Compound  Case  Method  Remark  ⁶⁷Zn NQCC (C_Q) [MHz]
a-InGaZnO$_{4}$ (cooling rate 270 K/ps)  Zn atom (bonded to 4 O; 3.95 Å from the defect) at an O vacancy holding two H (charge 0; as two H on metals; the missing O was bonded to 2 In and 2 Zn; nearest metals Zn at 1.8 Å, Zn at 2.0 Å, In at 2.2 Å, Ga at 3.4 Å and Ga at 3.5 Å)  LAK on r2SCAN geometries  such values missed their lab check; a learned potential made the glass; includes a lasting rearrangement of the glass  -14.3